Calculated properties

* NiO (Fm-3m), start: r²SCAN: spin-polarised G0W0 from r²SCAN (with r²SCAN+U's spin-orbit coupling added) fundamental gap from one-shot GW on top of r2SCAN with SOC included 3.65 eV, exchange splitting of the conduction band edge from G0W0 on top of r2SCAN including spin-orbit coupling 0.00 eV, position of the lowest empty d state relative to the CBM from r²SCAN-based G₀W₀ with spin-orbit coupling 0.23 eV
* Ni2Mn3O8 (C2/m), start: r²SCAN: spin-polarised G0W0 from r²SCAN (with r²SCAN+U's spin-orbit coupling added) fundamental gap from one-shot GW on top of r2SCAN with SOC included 2.17 eV, exchange splitting of the conduction band edge from G0W0 on top of r2SCAN including spin-orbit coupling 0.08 eV, position of the lowest empty d state relative to the CBM from r²SCAN-based G₀W₀ with spin-orbit coupling 0.00 eV
* Ni2GeO4 (Fd-3m), start: r²SCAN: spin-polarised G0W0 from r²SCAN (with r²SCAN+U's spin-orbit coupling added) fundamental gap from one-shot GW on top of r2SCAN with SOC included 3.65 eV, exchange splitting of the conduction band edge from G0W0 on top of r2SCAN including spin-orbit coupling 0.00 eV, position of the lowest empty d state relative to the CBM from r²SCAN-based G₀W₀ with spin-orbit coupling 0.86 eV